Computed values

Task: estimate the hybrid DFT (HSE06) result for a neutral Se vacancy (next to 2 Cu and 1 Se) in CsCuSe4 (P212121) (48-atom cell, from the pure elements) (remark: doubtful: it includes the strain energy of another functional's geometry).
Answer: ΔEf 0.7 eV

Task: estimate the DFT (r2SCAN) result for the point defect Li_Na (site 2 of 2) in tetragonal Na2CdSnS4 (I-4) (substitution level 1/8).
Answer: lattice parameter along the a axis 6.289 angstrom, lattice parameter c 10.73 angstrom, average distance from the impurity site to the 4 nearest atoms 2.660 angstrom and relative change in mean atomic volume -0.750 %

Q: What does r²SCAN+rVV10 give for Ti5Co4Cu (P4/mmm)?
A: The density of states N(E) averaged over approximately EF ± 0.2 eV is 0.646 states/eV per atom, the spin polarization around the Fermi energy is 42.38 % and the maximum spin magnetic moment on a single atom is 1.433 Bohr magnetons.

Task: estimate the DD-PBE0 result for the point defect Cl_O in rhombohedral Cs3TeO3F3 (R3) (substitution level 1/9) (remark: doubtful).
Answer: theoretical max. energy gap near EF 3.625 eV

Q: What does hybrid DFT (HSE06) give for a neutral S interstitial in FeSeS (P21/c) (24-atom cell)?
A: The theoretical max. energy gap near EF is 1.519 eV and the theoretical energy gap between occupied and unoccupied states is 1.519 eV.

Task: estimate the optPBE-vdW result for the point defect Ga_Si (next to 3 Ge, 3 Mo, 2 Si and 2 Ta) in monoclinic TaMo3Ge4Si4 (Pm) (substitution level 1/8).
Answer: density of states N(E) averaged over approximately EF ± 0.4 eV 0.320 states/eV per atom

Task: estimate the r²SCAN+rVV10 result for the rhombohedral Sc4PtNi2Au (11-20) surface (R-3m) (9.1 Å slab).
Answer: work function φ 3.6 eV

Q: What does DFT (r2SCAN) give for Si substituting for Co in D019 WCo3 (P63/mmc) (1 in 18)?
A: The lattice parameter along the a axis is 5.066 angstrom, the lattice parameter c is 4.122 angstrom, the average distance from the impurity site to the 12 nearest atoms is 2.544 angstrom and the relative change in mean atomic volume is 0.556 %.

Task: estimate the DFT (r2SCAN) result for the (100) surface of MnNiCu2 (I-4m2) (7.2 Å film).
Answer: density of states N(E) averaged over approximately EF ± 0.2 eV 0.386 states/eV per atom, spin polarization around the Fermi energy -17.26 % and maximum spin magnetic moment on a single atom 4.197 Bohr magnetons

Q: What does DFT (r2SCAN) give for Mn7FeAl8 (I4/mmm) (close pair) (remark: doubtful)?
A: The maximum spin magnetic moment on a single atom is 3.362 Bohr magnetons.

Q: What does hybrid DFT (HSE06) give for the point defect Al_Si in tetragonal LaAg2Si2 (I4/mmm) (substitution level 1/10)?
A: The density of states N(E) averaged over approximately EF ± 0.4 eV is 0.236 states/eV per atom.

Task: estimate the rev-vdW-DF2 result for the point defect As_i⁰ in triclinic Ga4Al3As7 (P1) (relative to the pure elements, supercell of 42 atoms) (remark: doubtful: it includes the strain energy of another functional's geometry).
Answer: ΔEf 3.7 eV

Q: What does r²SCAN+rVV10 give for the (110) surface of Ti2CrIr (Fm-3m) (4.3 Å film)?
A: The work function φ is 4.5 eV.

Q: What does rev-vdW-DF2 give for the point defect Re_Si in A15 trimolybdenum silicide (substitution level 1/8)?
A: The density of states N(E) averaged over approximately EF ± 0.4 eV is 0.596 states/eV per atom.

Q: What does hybrid DFT (HSE06) give for a neutral Co vacancy (site 2 of 4) in Sc3ZrCo8 (R3m) (36-atom cell) (remark: doubtful: the cells may be in different spin or electronic states, so their differences needn't come from the stated change)?
A: The density of states N(E) averaged over approximately EF ± 0.4 eV is 0.753 states/eV per atom.

Task: estimate the hybrid DFT (HSE06) result for the monoclinic Y2Sc2AlN5 (100) surface (C2/m) (18.8 Å slab).
Answer: electron affinity χ 2.6 eV

Q: What does r²SCAN+rVV10 give for Ni substituting for Cu in TaPtCu4 (F-43m) (1 in 16)?
A: The density of states N(E) averaged over approximately EF ± 0.4 eV is 0.449 states/eV per atom.

Q: What does DFT-PBEsol give for rhombohedral K3RbCdP2 (R3m)?
A: The isotropic aggregate VP is 3.367 km/s, the polycrystalline transverse sound velocity is 1.808 km/s and the θD from the mean sound velocity is 181.7 K.

Task: estimate the DFT-PBEsol result for tetragonal Sc3RhNi2 (P4/mmm).
Answer: lowest Γ-point phonon frequency excluding acoustic modes (imaginary reported as negative) 94.97 cm^-1

Q: What does hybrid DFT (HSE06) give for the tetragonal BaAuZn2Si (100) surface (I4mm) (6.6 Å slab)?
A: The work function φ is 3.5 eV.

Q: What does hybrid DFT (HSE06) give for the point defect Hg_Al in tetragonal RuAl2 (I4/mmm) (dopant: Hg, 25%)?
A: The theoretical energy gap between occupied and unoccupied states is 0.000 eV.

Task: estimate the DFT-PBEsol result for the point defect v_Se⁰ in tetragonal ScGeSe (P4/nmm) (relative to the pure elements, supercell of 24 atoms).
Answer: ΔEf 2.2 eV

Task: estimate the MS1 result for the point defect v_Te⁰ (site 2 of 3) in trigonal HfZr2Se3Te3 (P3m1) (36-atom host supercell).
Answer: density of states N(E) averaged over approximately EF ± 0.4 eV 0.321 states/eV per atom

Q: What does PET-OMat-S (machine-learned potential) give for Fe substituting for Co (next to 9 Co and 3 Ir) in IrCo5 (P-62m) (1 in 30)?
A: The energy of substitution is 0.0 eV.